{"formula": "Al6 B1 Ga1 N8", "sg": "No. 115", "xc": "HSE06", "theoretical bandgap [eV]": 4.50}
{"formula": "Al1 Cu2 Sr2", "sg": "No. 71", "case": "cell parameters taken from Sr2Zn2Al", "xc": "HSE12s", "theoretical bandgap [eV]": 0.00}
{"formula": "As1 Mo2 P1", "sg": "No. 44", "case": "cell parameters taken from Ta2AsP", "xc": "PBEsol", "theoretical bandgap [eV]": 0.00}
{"formula": "Al2 In1 P2 Sb1", "sg": "No. 119", "xc": "HSE06", "theoretical bandgap [eV]": 1.65}
{"formula": "InN", "sg": "F-43m", "xc": "MS0", "theoretical bandgap [eV]": 0.00, "lab value": "band gap 0.61 eV (zincblende, direct)"}
{"formula": "Ge2 Pd2 Y1", "sg": "No. 139", "case": "-0.5% strain applied along the [100] axis", "xc": "HSE06", "theoretical bandgap [eV]": 0.00}
{"formula": "Pt1 S1 Si1", "sg": "No. 29", "xc": "HISS+SOC", "theoretical bandgap [eV]": 2.21}
{"formula": "Ni1 Pd8 Ru1 V2", "sg": "No. 12", "case": "+0.8% strain applied along the [010] axis", "xc": "PBEsol", "theoretical bandgap [eV]": 0.00}
{"formula": "Au1 Pt3", "sg": "No. 139", "xc": "AM05", "theoretical bandgap [eV]": 0.00}
{"formula": "marcasite-type IrN2", "xc": "HSEsol", "theoretical bandgap [eV]": 0.00}
{"formula": "BaSr3Ni4Si4", "sg": "I4mm", "case": "+2.25% biaxial strain in the (100) plane", "xc": "rev-vdW-DF2", "theoretical bandgap [eV]": 0.00}
{"formula": "Na2SnGeI6", "sg": "R3", "xc": "HISS", "remark": "doubtful: this method may have relaxed the cell to another structure than the given one", "theoretical bandgap [eV]": 2.79}
{"formula": "C1 Hf1 In1 Sc2", "sg": "No. 123", "xc": "OFR2", "theoretical bandgap [eV]": 0.00}
{"formula": "Ca1 Cd1 S4 Zn2", "sg": "No. 38", "case": "+1.5% [100] uniaxial strain, lateral dimensions fixed", "xc": "r2SCAN+D4", "theoretical bandgap [eV]": 2.12}
{"formula": "Al4 As3 In3 P4", "sg": "No. 160", "case": "at 4 GPa", "xc": "PBEsol", "theoretical bandgap [eV]": 0.65}
{"formula": "rock-salt ZnO", "sg": "Fm-3m", "case": "+1% uniaxial strain along [001], other dimensions held", "xc": "r2SCAN50", "theoretical bandgap [eV]": 6.54, "lab value": "unstrained ZnO (wurtzite, P63mc): band gap 3.37 eV (bulk)"}